DFT results

Task: estimate the r2SCAN+rVV10 result for Br6CaPbTl2 (space group P21/c).
Answer: Vzz at the Pb nucleus 3.13 ×10²¹ V/m² and EFG asymmetry parameter η at the Pb site 0.89

Q: What does r²SCAN give for AuO3Y (space group P21/m)?
A: The Vzz at the Y nucleus is 12.7 ×10²¹ V/m² and the EFG asymmetry parameter η at the Y site is 0.69.

Task: estimate the r²SCAN result for InS6Zr3 (space group P21/m).
Answer: Vzz at the In nucleus -5.71 ×10²¹ V/m², EFG asymmetry parameter η at the In site 0.21, absolute value of eQV_zz/h at the indium nucleus 107 MHz and position of the highest-frequency peak in the indium NQR spectrum 17.7 MHz

Task: estimate the r2SCAN+rVV10 result for Fr2ScTe3 (space group Cmcm).
Answer: Vzz at the Fr nucleus 8.55 ×10²¹ V/m², EFG asymmetry parameter η at the Fr site 0.42, Vzz at the Sc nucleus 1.71 ×10²¹ V/m², EFG asymmetry parameter η at the Sc site 0.14, absolute value of eQV_zz/h at the scandium nucleus 9.11 MHz and position of the highest-frequency peak in the scandium NQR spectrum 1.95 MHz